formula & case & functional & remark & result \\
\hline
bare RuAl(110) & Ru atom (in C12H13Ru; bonded to 7 C, and to 2 Al and Ru of the surface) of reacted (benzene)(1,3-cyclohexadiene)ruthenium (split into C12H13Ru (on Al and Ru) and H (on Ru)), coverage 1.00 per nm² & RPBE ΔSCF on r2SCAN+rVV10 geometries & not checked against measurements; other products may be lower; less sure for a transition metal in a compound & core-level Ru 3d5/2 binding-energy shift (relative to Ru bonded to 10 C in gaseous Ru(C6H6)(chd), after adding the adsorbate-free surface's work function) -0.87 eV \\
α-cristobalite SiO2(101) with 4.9 single silanols per nm² & Ru atom (in a molecule with no bond to the surface; bonded to 10 C) of intact adsorbed (benzene)(1,3-cyclohexadiene)ruthenium, coverage 0.61 per nm² & HSE06 ΔSCF on r2SCAN+rVV10 geometries & not checked against measurements; less sure for a transition metal in a compound & core-level Ru 3d5/2 binding-energy shift (relative to Ru bonded to 10 C in gaseous Ru(C6H6)(chd)) 0.15 eV \\